Relaxed structures from a DFT study of Ir on Ga's site in Ga2O3 (C2/m)

They can include metastable forms and reference structures, such as a clean host or a free molecule. Learned potentials proposed many of the starting structures, and made any amorphous part.

A periodic cell (Ga67IrO102, charge +2, net moment 2 μB), relaxed in HSE06:
170
Lattice="-3.3507 -4.5598 -11.2842 -1.3888 -12.1593 5.641 -10.8679 6.0797 -5.6454" pbc="T T T"
Ga -13.523 1.516 -15.267
O -13.064 -4.558 -13.487
O -13.07 -1.518 -13.493
O -13.056 1.523 -13.493
Ga -10.171 -0.018 -12.954
Ga -10.167 -3.045 -12.947
O -9.174 -1.526 -12.659
O -9.184 -4.566 -12.646
Ga -13.409 -6.074 -12.33
Ga -13.387 -3.04 -12.333
Ga -13.386 0.003 -12.336
O -11.504 0.003 -11.652
O -11.512 -6.082 -11.636
O -5.389 -4.569 -11.647
O -11.505 -3.043 -11.645
O -13.576 -7.6 -10.918
O -7.436 -6.089 -10.939
O -13.561 -4.563 -10.923
O -7.436 -3.047 -10.928
O -13.554 -1.519 -10.93
Ga -11.697 -7.597 -10.254
Ga -5.546 -6.082 -10.26
Ga -11.678 -10.644 -10.248
Ga -11.676 -4.552 -10.245
Ga -5.56 -3.057 -10.232
Ga -11.67 -1.52 -10.239
Ga -11.679 1.514 -10.237
O -9.779 -7.6 -9.877
O -3.645 -6.085 -9.906
O -9.76 -4.559 -9.885
O -9.76 -1.519 -9.912
O -9.755 1.522 -9.933
Ga -8.787 -9.118 -9.69
Ga -8.787 -6.082 -9.691
Ga -8.769 -3.033 -9.627
Ga -8.781 -0.001 -9.614
O -12.012 -12.156 -9.087
O -12.008 -9.113 -9.082
O -5.931 -7.604 -9.098
O -12.01 -6.085 -9.079
O -5.924 -4.583 -9.075
O -12.017 -3.04 -9.082
O -5.907 -1.538 -9.075
O -12.011 0.001 -9.082
O -12 3.04 -9.087
O -8.313 -12.173 -7.855
O -8.393 -9.096 -7.836
O -8.395 -6.101 -7.835
O -8.315 -3.026 -7.846
O -8.313 0.014 -7.846
Ga -5.364 -7.601 -7.374
Ga -5.438 -13.678 -7.304
Ga -5.434 -10.64 -7.31
Ga -11.61 -9.171 -7.316
Ga -11.613 -6.028 -7.313
Ga -5.44 -4.563 -7.307
Ga -11.57 -3.02 -7.307
Ga -5.448 -1.527 -7.3
Ga -11.558 0.008 -7.305
Ga -11.558 3.044 -7.307
O -4.456 -12.156 -7.009
O -10.568 -10.644 -7.025
O -4.447 -9.122 -7.002
O -10.557 -7.599 -7.007
O -4.446 -6.078 -7.004
O -10.575 -4.553 -7.019
O -4.461 -3.048 -7.009
O -10.57 -1.513 -7.013
O -10.567 1.527 -7.02
O -10.567 4.565 -7.03
Ga -8.655 -13.711 -6.7
Ga -8.675 -10.727 -6.666
Ga -8.683 -4.472 -6.661
Ga -2.549 -3.04 -6.692
Ga -8.665 -1.489 -6.688
Ga -8.662 1.529 -6.682
Ir -8.678 -7.599 -6.644
O -6.825 -7.597 -6.102
O -6.78 -13.677 -6.004
O -6.792 -10.601 -6.01
O -12.902 -9.11 -6.01
O -12.906 -6.091 -6.009
O -6.796 -4.599 -6.007
O -6.785 -1.527 -5.998
O -6.78 1.524 -5.999
O -8.825 -12.158 -5.276
O -8.848 -9.107 -5.321
O -8.852 -6.091 -5.32
O -2.691 -4.556 -5.285
O -8.833 -3.041 -5.268
O -2.706 -1.524 -5.282
O -8.83 0.005 -5.278
O -8.823 3.048 -5.286
Ga -6.941 -12.194 -4.584
Ga -13.088 -7.598 -4.595
Ga -6.943 -3.011 -4.584
Ga -6.947 0.01 -4.586
Ga -6.934 3.039 -4.596
Ga -6.894 -9.18 -4.548
Ga -6.896 -6.025 -4.55
O -5.042 -15.209 -4.268
O -5.039 -12.158 -4.271
O -5.013 -9.122 -4.285
O -11.148 -7.595 -4.321
O -5.014 -6.088 -4.287
O -11.152 -4.552 -4.288
O -5.039 -3.05 -4.271
O -11.166 -1.51 -4.267
O -5.037 -0.003 -4.274
O -11.162 1.526 -4.264
Ga -4.057 -13.686 -3.98
Ga -4.028 -10.652 -3.98
Ga -10.204 -9.115 -3.953
Ga -4.014 -7.605 -3.984
Ga -10.21 -6.073 -3.951
Ga -4.028 -4.558 -3.991
Ga -10.182 -3.025 -3.966
Ga -4.053 -1.523 -3.99
Ga -10.171 0.006 -3.978
Ga -10.159 3.04 -3.988
O -7.266 -7.601 -3.496
O -7.304 -10.657 -3.434
O -7.304 -4.547 -3.434
O -7.29 -1.512 -3.43
O -7.284 1.527 -3.433
O -3.59 -13.683 -2.207
O -3.577 -10.649 -2.207
O -9.692 -9.107 -2.21
O -3.578 -7.607 -2.211
O -9.696 -6.076 -2.207
O -3.582 -4.569 -2.217
O -9.713 -3.036 -2.198
O -3.58 -1.527 -2.22
O -3.573 1.506 -2.217
Ga -6.833 -10.648 -1.651
Ga -6.832 -7.603 -1.684
Ga -6.83 -4.555 -1.655
Ga -6.827 -1.519 -1.66
O -5.847 -12.167 -1.379
O -5.842 -9.122 -1.41
O -5.844 -6.082 -1.4
O -11.966 -4.558 -1.38
O -5.84 -3.041 -1.361
Ga -3.927 -9.126 -1.053
Ga -3.924 -6.09 -1.064
Ga -3.917 -3.046 -1.076
Ga -3.921 -0.008 -1.066
Ga -3.941 -12.165 -1.05
Ga -10.051 -7.593 -1.035
Ga -10.061 -4.554 -1.04
O -2.038 -9.123 -0.363
O -8.159 -7.592 -0.374
O -2.037 -6.077 -0.365
O -8.164 -4.557 -0.353
O -2.036 -3.042 -0.371
O -4.09 -7.599 0.349
O -4.088 -4.561 0.341
O -4.091 -10.645 0.353
O -10.216 -6.076 0.361
Ga -2.211 -10.628 1.049
Ga -2.207 -7.594 1.046
Ga -2.194 -4.567 1.022
O -6.412 -9.123 1.359
O -6.408 -6.081 1.385
Ga -5.432 -10.647 1.652
Ga -5.422 -7.611 1.65
O -2.525 -12.156 2.2
O -2.545 -9.114 2.204
O -2.57 -6.065 2.207
Ga -2.086 -12.157 3.981

A periodic cell (Ga67IrO102, charge +1, net moment 1 μB), relaxed in HSE06:
170
Lattice="-3.3507 -4.5598 -11.2842 -1.3888 -12.1593 5.641 -10.8679 6.0797 -5.6454" pbc="T T T"
Ga -13.522 1.518 -15.268
O -13.066 -4.559 -13.493
O -13.069 -1.52 -13.494
O -13.062 1.521 -13.494
Ga -10.173 -3.046 -12.951
Ga -10.176 -0.016 -12.954
O -9.187 -4.565 -12.656
O -9.182 -1.528 -12.663
Ga -13.407 -6.078 -12.336
Ga -13.398 -3.04 -12.336
Ga -13.397 0.001 -12.337
O -11.512 -3.042 -11.651
O -11.513 0 -11.653
O -11.515 -6.082 -11.647
O -5.39 -4.565 -11.648
O -13.573 -7.601 -10.925
O -7.441 -6.084 -10.928
O -13.565 -4.561 -10.928
O -7.438 -3.044 -10.928
O -13.562 -1.52 -10.929
Ga -11.69 -7.6 -10.252
Ga -11.682 -10.646 -10.249
Ga -5.552 -6.08 -10.248
Ga -11.679 -4.555 -10.248
Ga -5.555 -3.048 -10.237
Ga -11.676 -1.519 -10.243
Ga -11.68 1.517 -10.242
O -9.777 -7.602 -9.895
O -3.644 -6.082 -9.91
O -9.766 -4.559 -9.904
O -9.766 -1.518 -9.918
O -9.762 1.52 -9.927
Ga -8.789 -6.083 -9.653
Ga -8.789 -9.123 -9.649
Ga -8.778 -3.036 -9.631
Ga -8.779 -0.001 -9.624
O -12.021 -12.162 -9.087
O -12.022 -9.121 -9.091
O -5.914 -7.601 -9.087
O -12.02 -6.081 -9.087
O -5.907 -4.569 -9.078
O -12.021 -3.039 -9.086
O -5.899 -1.526 -9.081
O -12.018 0.001 -9.085
O -12.006 3.041 -9.088
O -8.317 -12.178 -7.86
O -8.319 -3.024 -7.855
O -8.32 0.01 -7.852
O -8.345 -9.14 -7.85
O -8.352 -6.069 -7.844
Ga -5.437 -13.679 -7.307
Ga -5.436 -10.641 -7.308
Ga -11.592 -9.159 -7.322
Ga -5.405 -7.601 -7.337
Ga -11.595 -6.045 -7.317
Ga -5.437 -4.559 -7.307
Ga -11.57 -3.027 -7.31
Ga -5.442 -1.522 -7.306
Ga -11.565 0.006 -7.308
Ga -11.566 3.042 -7.307
O -4.451 -12.159 -7.014
O -10.575 -10.65 -7.023
O -4.451 -9.12 -7.007
O -10.588 -7.603 -7.038
O -4.45 -6.079 -7.008
O -10.578 -4.552 -7.021
O -4.453 -3.041 -7.015
O -10.575 -1.514 -7.019
O -10.575 1.524 -7.021
O -10.574 4.561 -7.028
Ga -8.66 -13.701 -6.698
Ga -8.665 -10.696 -6.694
Ga -8.671 -4.501 -6.683
Ga -2.542 -3.039 -6.692
Ga -8.666 -1.499 -6.693
Ga -8.666 1.524 -6.688
Ir -8.685 -7.596 -6.625
O -6.778 -13.681 -6.008
O -6.779 -10.63 -6.004
O -12.902 -9.116 -6.013
O -6.789 -7.594 -6.026
O -12.906 -6.084 -6.01
O -6.78 -4.566 -6.005
O -6.781 -1.52 -6.006
O -6.781 1.521 -6.005
O -8.827 -12.16 -5.286
O -8.835 -9.129 -5.299
O -8.834 -6.059 -5.293
O -2.695 -4.557 -5.284
O -8.831 -3.037 -5.281
O -2.702 -1.522 -5.282
O -8.831 0.003 -5.283
O -8.829 3.042 -5.286
Ga -6.938 -12.176 -4.597
Ga -6.906 -9.155 -4.567
Ga -13.077 -7.598 -4.602
Ga -6.908 -6.048 -4.569
Ga -6.938 -3.026 -4.597
Ga -6.944 0.003 -4.595
Ga -6.94 3.036 -4.599
O -5.034 -15.204 -4.271
O -5.031 -12.159 -4.27
O -5.015 -9.121 -4.274
O -11.145 -7.596 -4.312
O -5.015 -6.083 -4.275
O -11.156 -4.552 -4.282
O -5.031 -3.044 -4.271
O -11.162 -1.514 -4.274
O -5.033 -0.003 -4.274
O -11.163 1.524 -4.27
Ga -4.048 -13.683 -3.981
Ga -4.03 -10.648 -3.981
Ga -10.192 -9.119 -3.964
Ga -4.021 -7.602 -3.98
Ga -10.194 -6.071 -3.964
Ga -4.031 -4.557 -3.984
Ga -10.174 -3.03 -3.979
Ga -4.045 -1.521 -3.985
Ga -10.172 0.004 -3.983
Ga -10.168 3.04 -3.987
O -7.275 -7.602 -3.465
O -7.294 -10.649 -3.437
O -7.291 -4.552 -3.437
O -7.286 -1.518 -3.439
O -7.285 1.52 -3.439
O -3.585 -13.681 -2.207
O -3.578 -10.644 -2.206
O -9.705 -9.113 -2.209
O -3.578 -7.603 -2.206
O -9.707 -6.079 -2.208
O -3.581 -4.563 -2.209
O -9.713 -3.039 -2.207
O -3.582 -1.525 -2.212
O -3.578 1.508 -2.213
Ga -6.829 -10.643 -1.658
Ga -6.829 -7.602 -1.674
Ga -6.827 -4.558 -1.66
Ga -6.827 -1.522 -1.666
O -5.841 -12.162 -1.378
O -5.839 -9.121 -1.393
O -5.841 -6.082 -1.389
O -11.966 -4.56 -1.38
O -5.839 -3.041 -1.368
Ga -3.926 -9.123 -1.051
Ga -3.926 -6.084 -1.053
Ga -3.924 -3.043 -1.058
Ga -3.924 -0.007 -1.056
Ga -3.933 -12.162 -1.049
Ga -10.056 -7.597 -1.041
Ga -10.059 -4.556 -1.047
O -2.039 -9.12 -0.364
O -8.165 -7.598 -0.372
O -2.039 -6.077 -0.364
O -8.167 -4.559 -0.363
O -2.039 -3.041 -0.365
O -4.09 -10.643 0.357
O -4.091 -7.601 0.354
O -10.22 -6.081 0.357
O -4.093 -4.561 0.354
Ga -2.207 -10.633 1.046
Ga -2.205 -7.597 1.045
Ga -2.202 -4.564 1.036
O -6.418 -9.126 1.361
O -6.418 -6.086 1.37
Ga -5.43 -7.609 1.649
Ga -5.432 -10.645 1.655
O -2.529 -12.159 2.199
O -2.544 -9.117 2.202
O -2.554 -6.075 2.205
Ga -2.088 -12.159 3.979

A periodic cell (Ga67IrO102), relaxed in HSE06:
170
Lattice="-3.3507 -4.5598 -11.2842 -1.3888 -12.1593 5.641 -10.8679 6.0797 -5.6454" pbc="T T T"
Ga -13.52 1.517 -15.269
O -13.062 -4.561 -13.498
O -13.067 -1.521 -13.496
O -13.063 1.518 -13.494
Ga -10.177 -3.044 -12.953
Ga -10.181 -0.009 -12.953
O -9.188 -4.562 -12.662
O -9.189 -1.526 -12.661
Ga -13.403 -6.081 -12.34
Ga -13.405 -3.042 -12.339
Ga -13.405 0 -12.336
O -11.517 -6.082 -11.657
O -11.518 -3.04 -11.655
O -11.519 -0.004 -11.652
O -5.389 -4.561 -11.648
O -13.569 -7.602 -10.932
O -7.445 -6.079 -10.919
O -13.569 -4.557 -10.935
O -7.44 -3.042 -10.924
O -13.568 -1.519 -10.93
Ga -11.683 -4.554 -10.252
Ga -11.685 -10.646 -10.249
Ga -11.685 -7.6 -10.24
Ga -5.556 -6.078 -10.238
Ga -5.548 -3.041 -10.239
Ga -11.682 -1.516 -10.245
Ga -11.682 1.521 -10.246
O -9.772 -7.6 -9.913
O -3.642 -6.081 -9.914
O -9.774 -4.556 -9.92
O -9.772 -1.518 -9.919
O -9.77 1.518 -9.918
Ga -8.79 -9.121 -9.616
Ga -8.79 -6.08 -9.618
Ga -8.785 -3.038 -9.629
Ga -8.782 -0.001 -9.627
O -12.028 -12.166 -9.087
O -12.044 -9.132 -9.1
O -5.899 -7.599 -9.082
O -12.044 -6.067 -9.101
O -5.889 -4.557 -9.081
O -12.028 -3.034 -9.089
O -5.888 -1.52 -9.082
O -12.026 0.004 -9.086
O -12.015 3.044 -9.087
O -8.323 -12.181 -7.853
O -8.319 -6.021 -7.85
O -8.324 -3.018 -7.855
O -8.325 0.008 -7.853
O -8.317 -9.179 -7.849
Ga -5.436 -10.643 -7.305
Ga -11.582 -9.137 -7.326
Ga -5.426 -7.6 -7.316
Ga -11.583 -6.062 -7.326
Ga -5.436 -4.557 -7.305
Ga -11.573 -3.03 -7.313
Ga -5.434 -1.519 -7.307
Ga -11.571 0.005 -7.31
Ga -11.571 3.041 -7.309
O -10.634 -7.599 -7.093
O -4.445 -12.162 -7.02
O -10.586 -10.649 -7.02
O -4.447 -9.122 -7.019
O -4.447 -6.077 -7.018
O -10.587 -4.549 -7.021
O -4.446 -3.038 -7.017
O -10.581 -1.513 -7.022
O -10.581 1.523 -7.02
O -10.579 4.559 -7.025
Ga -8.665 -13.694 -6.691
Ga -8.667 -10.676 -6.69
Ga -8.668 -4.523 -6.692
Ga -2.538 -3.041 -6.69
Ga -8.668 -1.506 -6.693
Ga -8.669 1.524 -6.692
Ir -8.658 -7.599 -6.604
O -6.774 -13.686 -6.007
O -6.764 -10.656 -5.997
O -12.91 -9.125 -6.011
O -6.729 -7.599 -5.973
O -12.909 -6.073 -6.01
O -6.765 -4.543 -5.999
O -6.776 -1.513 -6.009
O -6.779 1.521 -6.007
O -8.827 -12.17 -5.282
O -8.812 -9.171 -5.27
O -8.812 -6.028 -5.271
O -2.7 -4.559 -5.281
O -8.829 -3.029 -5.285
O -2.699 -1.518 -5.28
O -8.831 0.003 -5.286
O -8.832 3.038 -5.286
Ga -6.931 -12.164 -4.6
Ga -6.915 -9.135 -4.576
Ga -13.065 -7.599 -4.61
Ga -6.916 -6.064 -4.577
Ga -6.933 -3.034 -4.602
Ga -6.94 0 -4.6
Ga -6.944 3.037 -4.6
O -5.025 -15.201 -4.272
O -5.02 -12.163 -4.268
O -5.013 -9.122 -4.26
O -11.143 -7.599 -4.302
O -5.014 -6.077 -4.26
O -11.158 -4.556 -4.278
O -5.022 -3.036 -4.268
O -11.159 -1.519 -4.278
O -5.029 0 -4.271
O -11.162 1.521 -4.275
Ga -4.034 -13.683 -3.981
Ga -4.028 -10.646 -3.979
Ga -10.176 -9.122 -3.982
Ga -4.028 -7.599 -3.976
Ga -10.176 -6.075 -3.983
Ga -4.032 -4.553 -3.975
Ga -10.171 -3.036 -3.987
Ga -4.037 -1.516 -3.978
Ga -10.173 0.002 -3.987
Ga -10.172 3.039 -3.987
O -7.275 -10.649 -3.432
O -7.284 -7.599 -3.439
O -7.275 -4.55 -3.434
O -7.28 -1.519 -3.443
O -7.285 1.517 -3.442
O -3.58 -13.68 -2.205
O -3.58 -10.64 -2.202
O -9.716 -9.117 -2.211
O -3.58 -7.598 -2.201
O -9.715 -6.081 -2.212
O -3.581 -4.557 -2.2
O -9.713 -3.041 -2.214
O -3.581 -1.521 -2.203
O -3.583 1.511 -2.207
Ga -6.822 -10.641 -1.657
Ga -6.827 -7.599 -1.663
Ga -6.823 -4.557 -1.659
Ga -6.826 -1.521 -1.668
O -5.834 -12.16 -1.371
O -5.837 -9.118 -1.375
O -5.838 -6.08 -1.377
O -11.965 -4.562 -1.38
O -5.836 -3.037 -1.372
Ga -10.058 -7.599 -1.051
Ga -10.054 -4.559 -1.053
Ga -3.925 -12.16 -1.046
Ga -3.926 -9.118 -1.046
Ga -3.928 -6.078 -1.043
Ga -3.928 -3.039 -1.041
Ga -3.927 -0.005 -1.045
O -2.041 -9.115 -0.363
O -8.169 -7.602 -0.368
O -2.041 -6.077 -0.362
O -8.168 -4.561 -0.37
O -2.04 -3.039 -0.361
O -4.091 -10.637 0.363
O -4.092 -7.599 0.362
O -10.223 -6.087 0.351
O -4.096 -4.56 0.366
Ga -2.203 -10.638 1.043
Ga -2.204 -7.6 1.046
Ga -2.207 -4.562 1.046
O -6.422 -9.123 1.367
O -6.424 -6.084 1.366
Ga -5.431 -10.639 1.661
Ga -5.435 -7.602 1.658
O -2.533 -12.162 2.2
O -2.541 -9.121 2.203
O -2.54 -6.082 2.204
Ga -2.088 -12.16 3.977
Ga -2.084 -9.121 3.977
